First-principles data

formula  method  shortest bond from adsorbate C to surface Rh [Å]  longest C-C bond length within the adsorbate [Å]  C-H bond length within the adsorbate [Å]
cyclo[C(C)CCHCHCH]* on Rh(111)  rev-vdW-DF2  1.97  1.48  1.09